Calculated properties

β-Ag2Te (space group P21/c), +1.6% biaxial strain in the (010) plane, other dimensions held; SCAN (remark: doubtful); density of electronic states g(E) within roughly 0.4 eV on either side of the Fermi level: 0.058 states/eV per atom
rhombohedral Fe6CuSn4 (space group R-3m, no. 166); GGA-PBEsol; density of electronic states g(E) within roughly 0.4 eV on either side of the Fermi level: 0.648 states/eV per atom; spin polarisation near the Fermi level: -27.83 %; maximum site-projected spin moment: 2.142 μ_B
orthorhombic RuCo3PtSi10 (space group Imm2, no. 44); r²SCAN; density of electronic states g(E) within roughly 0.4 eV on either side of the Fermi level: 0.350 states/eV per atom
TaNbMo4P6 (space group Cm), -4.5% biaxial strain in the (100) plane, other dimensions held; GGA-PBE (remark: doubtful: the average over energy may be far from the value at the Fermi level itself, and can even change the other way); density of electronic states g(E) within roughly 0.4 eV on either side of the Fermi level: 0.396 states/eV per atom
monoclinic Nb3WO8 (space group P2/m, no. 10); GGA-PBEsol; density of electronic states g(E) within roughly 0.4 eV on either side of the Fermi level: 0.436 states/eV per atom
orthorhombic CeNO4 (space group Cmcm, no. 63), -1.5% strain applied along the [100] axis; GGA-PBE (remark: doubtful); density of electronic states g(E) within roughly 0.4 eV on either side of the Fermi level: 0.761 states/eV per atom; spin polarisation near the Fermi level: 83.24 %
orthorhombic TaNb5P6 (space group Imm2, no. 44), +2.4% biaxial strain parallel to (010); r²SCAN; density of electronic states g(E) within roughly 0.4 eV on either side of the Fermi level: 0.231 states/eV per atom
tetragonal MnPt5Ni6 (space group P4/mmm, no. 123), +2% biaxial strain parallel to (001); GGA-PBEsol; density of electronic states g(E) within roughly 0.4 eV on either side of the Fermi level: 1.479 states/eV per atom; spin polarisation near the Fermi level: -23.16 %; maximum site-projected spin moment: 3.302 μ_B; elastic strain energy: 5.934 meV atom⁻¹; average in-plane stress (tensile positive): 3.418 GPa
trigonal TaW2MoSe8 (space group P3m1, no. 156); GGA-PBE; density of electronic states g(E) within roughly 0.4 eV on either side of the Fermi level: 0.201 states/eV per atom
TaW3Si8 (space group I4/mmm), +3% uniaxial strain along [001], other dimensions held; GGA-PBEsol; density of electronic states g(E) within roughly 0.4 eV on either side of the Fermi level: 0.247 states/eV per atom
WCoSi (space group Amm2); GGA-PBE; density of electronic states g(E) within roughly 0.4 eV on either side of the Fermi level: 0.599 states/eV per atom
trigonal NbSnTe4 (space group P-3m1, no. 164); PBE+D3(BJ); density of electronic states g(E) within roughly 0.4 eV on either side of the Fermi level: 0.626 states/eV per atom
LaTe2 (space group Pa-3); rVV10 (remark: doubtful); density of electronic states g(E) within roughly 0.4 eV on either side of the Fermi level: 0.860 states/eV per atom
WMoTe4 (space group Pm), +4.5% shear strain between [010] and [001]; LDA; density of electronic states g(E) within roughly 0.4 eV on either side of the Fermi level: 0.339 states/eV per atom
tetragonal RhCo3Ni4Al8 (space group P4/mmm, no. 123), [110]–[001] shear strain: +1.5%; r²SCAN; density of electronic states g(E) within roughly 0.4 eV on either side of the Fermi level: 0.498 states/eV per atom; elastic strain energy: 1.164 meV atom⁻¹; σ_shear: 2.120 GPa
hexagonal TiOs2 (space group P63/mmc, no. 194), keeping the ZrOs2 lattice; GGA-PBEsol; density of electronic states g(E) within roughly 0.4 eV on either side of the Fermi level: 1.088 states/eV per atom
Fe13Sn3 (space group Pm-3m), at 5 GPa; GGA-PBE; density of electronic states g(E) within roughly 0.4 eV on either side of the Fermi level: 0.893 states/eV per atom; spin polarisation near the Fermi level: -19.26 %; maximum site-projected spin moment: 2.514 μ_B
tetragonal K3VBi2O9 (space group P4/mmm, no. 123); GGA-PBEsol (remark: doubtful); density of electronic states g(E) within roughly 0.4 eV on either side of the Fermi level: 0.204 states/eV per atom; spin polarisation near the Fermi level: -34.75 %
monoclinic Pd4Ni4Ge3Si5 (space group Pm, no. 6), keeping the Co4Ni4Ge3Si5 lattice; RPBE; density of electronic states g(E) within roughly 0.4 eV on either side of the Fermi level: 0.267 states/eV per atom
orthorhombic Ni6AuCu2Sn3 (space group Immm, no. 71), -2% biaxial strain parallel to (100); r²SCAN; density of electronic states g(E) within roughly 0.4 eV on either side of the Fermi level: 0.506 states/eV per atom
orthorhombic Pt10Zn3Sn3 (space group Amm2, no. 38), -2.4% biaxial strain parallel to (100); rev-vdW-DF2 (remark: doubtful: the average over energy may be far from the value at the Fermi level itself, and can even change the other way); density of electronic states g(E) within roughly 0.4 eV on either side of the Fermi level: 0.314 states/eV per atom
trigonal V6PN2 (space group P-31c, no. 163); MS2; density of electronic states g(E) within roughly 0.4 eV on either side of the Fermi level: 0.666 states/eV per atom
W2GeSi3 (space group I41md), +1% uniaxial strain along [001]; r²SCAN; density of electronic states g(E) within roughly 0.4 eV on either side of the Fermi level: 0.131 states/eV per atom; elastic strain energy: 2.070 meV atom⁻¹; uniaxial stress (+ tensile, − compressive): 4.742 GPa
ScNi6AsP3 (space group P-6m2), -2.4% uniaxial strain along [0001]; rev-vdW-DF2; density of electronic states g(E) within roughly 0.4 eV on either side of the Fermi level: 0.553 states/eV per atom; elastic strain energy: 3.888 meV atom⁻¹; uniaxial stress (+ tensile, − compressive): -3.851 GPa